1. InCu<sub>5</sub> (space group No. 6): PBEsol volume 13 Å³/atom
2. TaNbC2 (space group P2/m), neutral Ta vacancy (site 1 of 2), 24-atom cell, from the pure elements: PET-OMat-S (machine-learned potential) formation energy 4.2 eV
3. ScHfSb (space group P4/nmm): r2SCAN density of states within about 0.4 eV of the Fermi level 0.747 states/eV per atom
4. In<sub>3</sub>Ga<sub>3</sub>NP<sub>4</sub>As (space group No. 1): PBEsol (remark: doubtful: the gap is so narrow that the bands may be inverted) electron effective mass 0.04 m_e
5. rhombohedral BiAlO3 (space group R3c), Ga substituting for Bi, 1 in 8: PBEsol substitution energy 0.2 eV
6. ZnWF<sub>6</sub> (space group No. 148), neutral tungsten monovacancy, periodic cell with 32 atoms: GAM density of states within about 0.4 eV of the Fermi level 0.627 states/eV per atom
7. Pb<sub>5</sub>Se<sub>2</sub>Te<sub>3</sub>(1 0 0) slab (space group No. 71), 6.7 Å slab: PBEsol (remark: doubtful: the cells may differ in a second way, such as a distortion that only some of them made, so their differences needn't come from the stated change) electron affinity 4.3 eV
8. Hf<sub>3</sub>TaSe<sub>8</sub>, neutral selenium monovacancy (site 1 of 4) in a sheet, periodic cell with 36 atoms: HSE06 density of states within about 0.4 eV of the Fermi level 0.199 states/eV per atom
9. V2ZnN (space group R-3m), (11-20) surface, 5.7 Å film: HSE06 (remark: doubtful: it includes the strain energy of another functional's geometry) surface energy 2.3 J/m2
10. In2Al3N5 (space group C2), (100) surface, 14.6 Å film: r²SCAN+D3(BJ) electron affinity 3.3 eV
11. Sn<sub>3</sub>Se<sub>2</sub>S<sub>4</sub> (space group No. 2): rev-vdW-DF2 hole mass (harmonic mean over directions) 0.704 m_e
12. FeCoPd<sub>2</sub>Ni<sub>5</sub> (space group No. 8): rMS-RPBEl magnetic moment 1.0 μB/atom
13. Co<sub>4</sub>Cu(10-11) slab (space group No. 166), 6.4 Å slab: r2SCAN surface energy 2.5 J/m2
14. YPtAu<sub>2</sub> (space group No. 119), neutral native platinum interstitial, periodic cell with 36 atoms: r2SCAN density of states within about 0.4 eV of the Fermi level 0.352 states/eV per atom
15. AuHf (space group No. 129): rMS-RPBEl (remark: doubtful: it includes the strain energy of another functional's geometry) formation energy -0.6 eV/atom
16. CdZnSeTe(0 1 0) slab (space group No. 9), 12.9 Å slab: HISS electron affinity 3.7 eV
17. SrAgAl<sub>2</sub>Si(0 1 0) slab (space group No. 44), 8.8 Å slab: r²SCAN+SOC work function 3.7 eV
18. Y2Co2Zn (space group P4/mbm), neutral Co vacancy, 30-atom cell: HSE06 density of states within about 0.4 eV of the Fermi level 0.527 states/eV per atom, spin polarisation near the Fermi level -12.84 %, net spin moment of the cell 10.12 μB, largest spin moment on one atom 1.750 μB
19. shandite Ni<sub>3</sub>Pb<sub>2</sub>S<sub>2</sub>, magnesium dopant on a nickel site, on 1 of 12 sublattice sites: AM05 (remark: doubtful) substitution energy 0.1 eV
20. Fe3Co7Pd2 (space group Pmmm): r²SCAN+rVV10 density of states within about 0.4 eV of the Fermi level 0.725 states/eV per atom, spin polarisation near the Fermi level -63.70 %, largest spin moment on one atom 3.069 μB
21. PtPd4Ni4 (space group I4/mmm), neutral O interstitial, 27-atom cell, from the pure elements: r2SCAN formation energy 0.1 eV
22. ZnAl5S8 (space group I-4m2), neutral Zn-on-S antisite (next to 3 Al and 1 Zn), 28-atom cell: BEEF-vdW density of states within about 0.4 eV of the Fermi level 0.187 states/eV per atom
23. LaYO<sub>4</sub> (space group No. 8): r2SCAN hole mass (harmonic mean over directions) 1.640 m_e
24. SrFeRhAs<sub>2</sub> (space group No. 119), neutral strontium monovacancy, 25-atom cell, μ<sub>i</sub> = μ<sub>i</sub>(pure element): PBEsol formation energy 2.7 eV